Calculated properties

- bare Mo(110), reaction ZnEt2 → ZnEt* + Et* (dissociative adsorption), 1.12 nm² cell: r²SCAN+rVV10 (remark: this method missed its lab check on barriers; the saddle may be that of another motion) E_a from the adsorbed state 0.02 eV, relative energy of the transition state (zero = separated reactants) -2.02 eV, reverse activation energy 0.78 eV, energetic span of the reaction path (largest rise from any state to a later one) 0.02 eV
- amorphous SiO2 with 4.1 OH per nm², etch step (*O)2Si(OH)2 + H3PO4(g) → (*O)Si(OH)2(OPO(OH)2) + *OH (H3PO4 breaking the Si-O back bond; once the site has reacted with 1 H2O), at the Si that starts bonded to O at 1.61, O at 1.63, O at 1.63 and O at 1.63 Å, whose 1.63 Å bond breaks, 1.45 nm² cell: HSE06-D3(BJ)//r²SCAN+rVV10 (remark: r2SCAN+rVV10 missed its lab check on barriers; a higher saddle may lie on the way; one patch of a glass that a learned potential made; one site of one small amorphous model; the surface is metastable, as it has a lower form) E_a (from the adsorbed state) 1.21 eV, transition state energy E_TS referenced to the free reactants -0.27 eV, reverse activation energy 0.74 eV
- H-terminated Si(100)-(2×1) with one H per dimer atom, reaction Si-H* + ZrCl4 → Si-Cl* + ZrHCl3 (ligand's swap with surface hydrogen), 1.18 nm² supercell: RPBE//r²SCAN+rVV10 (remark: not checked against measurements) activation energy E_a measured from the adsorbed state 1.16 eV, transition state energy E_TS referenced to the non-interacting reactants 1.56 eV, E_a,rev (from adsorbed products) 0.12 eV, effective barrier with desorption included (largest climb from any state to a later one along the reaction path) 1.56 eV
- bare TiN(100), reaction Hf(OiPr)4 → Hf(OiPr)3* + OiPr* (Hf(OiPr)4 = tetraisopropoxohafnium), 1.78 nm² cell: r²SCAN+rVV10 (remark: this method missed its lab check on barriers) activation barrier relative to the adsorbed state 1.99 eV, ΔE_TS (vs. separated reactants) -2.10 eV
- amorphous Si3N4, reaction Si-N + H2S → Si-SH + H-N of one molecule with one Si-N bond, at the bond with the lowest transition state found: r²SCAN+rVV10 (remark: barely checked against measurements; a learned potential made the glass; probably about 0.2 eV too low, to judge by coupled cluster on molecules; the molecule may have easier ways to react; the molecule is no longer intact at the start) E_a (from the molecule's lowest state next to the bond) 0.42 eV
- amorphous Al2O3 with 7.2×10¹⁴ OH/cm², reaction RuCpEt(CO)2 → Ru(C5H5)Et(CO)* + CO (RuCpEt(CO)2 = dicarbonyl(cyclopentadienyl)(ethyl)ruthenium), 1.11 nm² supercell: rev-vdW-DF2//r²SCAN+rVV10 (remark: r2SCAN+rVV10 missed its lab check on barriers; includes a surface proton's move; one patch of a glass that a learned potential made; the slab has a lower form) activation barrier relative to the adsorbed state 2.12 eV
- otherwise clean GaN(10-10) surface, reaction Zn(C2H5)2(g) + NH2* → NH(ZnC2H5)* + C2H6(g) (exchange with a surface group; the two bonds swap partners) at a surface Ga atom, H adsorbed on a neighbouring N atom, 1.32 nm² slab cell: ωB97M-V//r²SCAN+rVV10 (remark: not checked against measurements; a barrierless path may exist; a higher saddle may lie on the way; the saddle covers only a later part of the step) E_a from the start of the path 1.64 eV, relative energy of the transition state (zero = separated reactants) -1.51 eV, activation energy of the reverse reaction starting from the adsorbed products 0.59 eV
- otherwise clean Ge(001)-2×1 at ε∥ = −3.0%, reaction Cl* + H* → HCl(g) (recombinative desorption) at the two atoms of one dimer (Ge-Cl and Ge-H), 2.41 nm² surface cell: RPBE//r²SCAN+rVV10 (remark: r2SCAN+rVV10 missed its lab check on barriers) activation energy E_a 1.43 eV, activation energy of the reverse reaction starting from the adsorbed products 0.16 eV, overall reaction barrier, maximum energy rise from any state to a subsequent state, including product desorption 1.43 eV
- pristine Rh(111) surface, reaction Me* + H* → CH4 (ligand's removal by adsorbed hydrogen; following CH4 → Me* + H*), 0.99 nm² surface cell: r²SCAN+rVV10 (remark: not checked against measurements; r2SCAN+rVV10's magnetism here may be an artefact; the reference surface isn't in its lowest form) activation energy E_a 0.64 eV, activation energy of the reverse reaction starting from the adsorbed products 0.61 eV
- amorphous HfO2 with 6.7×10¹⁴ OH/cm², reaction ZrCl4 → ZrCl3* + Cl*, 1.19 nm² supercell: HSE06-D3(BJ)//r²SCAN+rVV10 (remark: r2SCAN+rVV10 missed its lab check on barriers; includes a surface proton's move; one patch of a glass that a learned potential made) activation barrier relative to the adsorbed state 0.93 eV
- amorphous Ta2O5 with 4.7×10¹⁴ OH/cm², reaction HfCp(NMe2)3 → Hf(C5H5)(NMe2)2* + NMe2* (HfCp(NMe2)3 = (cyclopentadienyl)tris(dimethylamido)hafnium), 1.27 nm² supercell: r²SCAN+rVV10 (remark: this method missed its lab check on barriers; one patch of a glass that a learned potential made; the slab has a lower form) activation barrier relative to the adsorbed state 0.34 eV, ΔE_TS (vs. separated reactants) -1.70 eV
- hydroxylated m-ZrO2(-111) (4.5 bridging OH nm⁻²), reaction O-Zr(C5H5)(NMe2)2* → O-Zr(C5H5)(NMeCH2)* + HNMe2 (hydrogen transfer between ligands; following O-H* + ZrCp(NMe2)3 → O-Zr(C5H5)(NMe2)2* + HNMe2; the grafted Zr is bonded to two O of the surface), 1.33 nm² surface cell: rev-vdW-DF2//r²SCAN+rVV10 (remark: not checked against measurements) activation energy E_a 1.94 eV, activation energy of the reverse reaction starting from the adsorbed products 0.27 eV, overall reaction barrier, maximum energy rise from any state to a subsequent state, including product desorption 2.23 eV
- O-precovered W(110) (θ = 0.5 ML, threefold hollows, 2×1 structure), reaction BuSH → SBu* + H* (by S-H scission, with the H going to the surface's O; BuSH = butanethiol), 1.13 nm² supercell: rev-vdW-DF2//r²SCAN+rVV10 (remark: r2SCAN+rVV10 missed its lab check on barriers) activation barrier relative to the adsorbed state 0.39 eV, ΔE_TS (vs. separated reactants) -0.84 eV
- In2O3(111) (bixbyite, Ia-3, clean surface), etch step HCl(g) → Cl (on 2 In) + H (on 1 O) (HCl splitting its H-Cl bond, starting over In and O), 1.78 nm² surface cell: r²SCAN+rVV10 (remark: not checked against measurements; no saddle was found) reaction barrier relative to the initial structure of the pathway 0.00 eV
- pristine Cu(111) surface, reaction MoO2Cl* → MoO2* + Cl* (further dissociation; following MoO2Cl2 → MoO2Cl* + Cl*; the grafted Mo is bonded to three Cu of the surface), 0.88 nm² surface cell: rev-vdW-DF2//r²SCAN+rVV10 (remark: not checked against measurements) activation energy E_a 1.16 eV, reverse activation energy 0.29 eV
- Si(001) 2×1 surface without co-adsorbates, reaction H* + Br* → HBr(g) (recombinative desorption) at the two atoms of one dimer (Si-H and Ge-Br), 2.36 nm² surface cell: r²SCAN+rVV10 (remark: this method missed its lab check on barriers; a lower path may exist; no saddle was found) activation energy E_a 2.50 eV
- Ru(0001) with a terrace F density of 4.0 per nm², etch step *RuO + *F → RuOF(g) (the Ru is an adatom, and takes F from the terrace), 1.01 nm² surface cell: rev-vdW-DF2//r²SCAN+rVV10 (remark: not checked against measurements; a higher saddle may lie on the way; a structure isn't fully relaxed; its electronic state is in doubt) energy barrier 0.58 eV, E_a,rev (from the adsorbed products) 0.58 eV
- amorphous phase of CaMgSi2O6, reaction Mg-O + H2O → Mg-OH + H-O of one molecule with one Mg-O bond, at one 2.02 Å bond picked for a low transition state and for a low product, with the attacked Mg bonded to 5 O, and the leaving O to 1 Si, 1 Mg and 1 Ca at angles of 88° and 118° to the bond: r²SCAN+rVV10 (remark: barely checked against measurements; a learned potential made the glass; other bonds change too; probably about 0.2 eV too low, to judge by coupled cluster on molecules; the search is unsure in glasses with a metal; includes the molecule's move from another atom, where it may react more easily; the attacked bond doesn't fully break) E_a (from the molecule's lowest state next to the bond) 0.32 eV
- otherwise H-passivated 4H-SiC (000-1) surface, reaction H(g) + F* → HF(g) (abstraction by a radical) at a surface C atom, an adjacent C capped with H, A_cell = 0.98 nm²: HSE06-D3(BJ)//r²SCAN+rVV10 with a ωB97M-V cluster correction (remark: r2SCAN+rVV10 missed its lab check on barriers) activation energy E_a measured from the adsorbed state 0.77 eV, transition state energy E_TS referenced to the non-interacting reactants 0.76 eV, E_a,rev (from adsorbed products) 2.69 eV, effective barrier with desorption included (largest climb from any state to a later one along the reaction path) 0.77 eV
- Cu2O(100) with 5.6 bridging OH per nm² (a model of copper's native oxide), reaction O-H* + MoCl5 → O-MoCl4* + HCl at a full inhibitor layer of (dimethylamino)trimethylsilane (bound by SiMe3(NMe2) + H* → SiC3H9* + C2H7N; 2.8 per nm²), 1.43 nm² cell: optB88-vdW//r²SCAN+rVV10 (remark: not checked against measurements; an unconfirmed saddle; its electronic state is in doubt; the adsorbed precursor is ionized, so this holds only at about one per cell) activation barrier relative to the adsorbed state 2.41 eV
- hydroxylated tetragonal SrTiO3(001), SrO-ended, with 3.3 OH that bridge two Sr and 3.3 lattice OH per nm², etch step HCl(g) → Cl (on 2 Sr) + H (on 1 OH) (HCl splitting its H-Cl bond, starting over Sr and O), 1.21 nm² surface cell: r²SCAN+rVV10 (remark: not checked against measurements; no saddle was found; the surface is metastable, as it has a lower form) E_TS − E_IS 0.00 eV
- clean Si0.5Ge0.5(001)-(2×1) surface of a layer commensurate with the silicon lattice (−2.0% in-plane strain), reaction P (adatom) + Si (top layer) → P (top layer) + Si (adatom) (an adatom's exchange into the top layer), 2.36 nm² surface cell: HSE06-D3(BJ)//r²SCAN+rVV10 (remark: not checked against measurements; one random arrangement of the alloy) activation energy E_a 1.01 eV, reverse activation energy 0.74 eV, energetic span of the reaction path (largest rise from any state to a later one) 1.15 eV
- SiOCN (amorphous, 11 at% H, model formula Si40O40N18C10H14), reaction Si-N + NH3 → Si-NH2 + H-N of one molecule with one Si-N bond, average of 3 typical bonds: r²SCAN on r²SCAN+rVV10 geometries (remark: barely checked against measurements; the glass is a bond-switching model; probably about 0.2 eV too low, to judge by coupled cluster on molecules; at some sites the attacked bond doesn't fully break; at some sites a higher saddle may lie on the way; at some sites it includes the molecule's move from another atom, where it may react more easily) E_a (from the molecule's lowest state next to the bond) 2.66 eV
- B- and P-doped silica glass with B:P:Si = 3:2:14 (simulated as Si28B6P4O75), reaction P-O + NH3 → P-NH2 + H-O of one molecule with one P-O bond, at the bond with the lowest TS energy found: r²SCAN+rVV10 (remark: barely checked against measurements; the glass is a bond-switching model; probably about 0.2 eV too low, to judge by coupled cluster on molecules; includes the molecule's move from another atom, where it may react more easily) E_a (from the molecule's lowest state next to the bond) 1.94 eV